* diffusion of the pair of substitutional Fe and a vacancy on Ti sites along the Σ3 (112)[1-10] symmetric tilt grain boundary in rock-salt TiN: DFT-r2SCAN (remark: not checked against measurements) ΔE$_{m}$ ([1-10]) 2.68 eV, ΔE$_{m}$ ([11-1]) 4.09 eV, migration barrier along the easiest direction, referenced to bulk -0.54 eV, migration barrier in the easiest direction minus the bulk's, plus the segregation energy -1.95 eV
* CH$_{3}$CHI on Ru(0001) with 0.6 p-cymene nm⁻² preadsorbed, 1.59 nm² cell, cymene: p-cymene: optB88-vdW//rev-vdW-DF2 (remark: the same calculation in rev-vdW-DF2 missed its lab check on clean surfaces; the clean surface's cell may differ in width) adsorption energy penalty vs. the clean surface (positive = weaker binding) -0.06 eV
* W$_{2}$C (tungsten carbide) (P-31m, no. 162), substitutional iron impurity at the tungsten site, rich limits set by the pure elements or spontaneous vacancies, ignoring other compounds: PBEsol on r2SCAN geometries (remark: not checked against measurements) defect formation energy of dissolved Fe, W-rich chemical potentials, bulk Fe reference 0.57 eV, defect formation energy of dissolved Fe, C-rich chemical potentials, bulk Fe reference 0.46 eV
* interface model of orthorhombic Hf$_{0.5}$Zr$_{0.5}$O$_{2}$(100) on a-Al$_{2}$O$_{3}$, O atom (bonded to 2 Al at 1.85 to 1.94 Å, 1 Hf at 2.32 Å and 1 Zr at 2.34 Å; 2.4 Å from the defect's centre; 0.3 Å into the amorphous Al2O3 from the interface) at an O vacancy (charge -1; spin moment 1 μB; at the interface) in a stack: PBEsol ΔSCF on HSE06 geometries (remark: atoms' shifts narrowly missed their lab check; one small model of the interface; the alloy is an ordered stand-in; includes this model's interface dipole) O 1s shift, initial-state part, relative to the mean line inside the defect-free orthorhombic Hf$_{0.5}$Zr$_{0.5}$O$_{2}$ -0.16 eV, final-state contribution to the O 1s core-level shift relative to the average line inside defect-free orthorhombic Hf$_{0.5}$Zr$_{0.5}$O$_{2}$ 0.24 eV
* clean a-InGaZnO$_{4}$, band of the symmetric C-H stretch of CH3 bonded to Ga (one mode per cell) at the reacting site after the step AlMe2* → AlMe* + Me* (earlier: AlMe3 monomer dissociates at its bond to Me), 1.2 nm² cell: DFT-PBEsol (remark: not checked against measurements; one small patch, and a learned potential made the glass; the product may have lower forms; rough, from few k-points) in-plane IR intensity per cell (x + y) 0.5 km/mol
* 4H-SiC (P63mc), As on Si's site next to Cl on C's site, on the hexagonal site of Si and the quasi-cubic site of C, net spin 1 μB at charge +3 and 0 μB at charge +2: DD-r2SCAN (remark: the pair isn't bound at some charges) (2+/3+) triple donor level above the valence band 1.03 eV, (2+/3+) triple donor level below the conduction band 2.47 eV
* α-quartz SiO$_{2}$ (P3$_{2}$21, no. 154), complex formed by a substitutional tin impurity at the silicon site and a substitutional sulfur impurity at the oxygen site, charge +3, spin 1/2, about C1 symmetry, nucleus: O with 2 Si at 1.61 to 1.62 Å, 2.97 Å from the atom with the most spin: DFT-HSE06 a$_{iso}$(¹⁷O) -11.5 MHz, electron–nuclear dipolar coupling constant T for ¹⁷O (A∥ = A$_{iso}$ + 2T) -3.73 MHz, ¹⁷O quadrupole coupling constant -5.37 MHz, quadrupole asymmetry parameter 0.13, N↑ − N↓ in the atom's Voronoi cell 0.027 electrons, s-projected spin magnetization within the atom's PAW sphere 0.001 electrons
* amorphous InGaO_x (In/Ga = 2/1), In atom (bonded to 6 O at 2.16 to 2.39 Å), defect-free, quenched sample 8: r2SCAN with semicore states (remark: such values missed their lab check, which had only other elements; a learned potential made the glass) QCC C_Q for In-115 211 MHz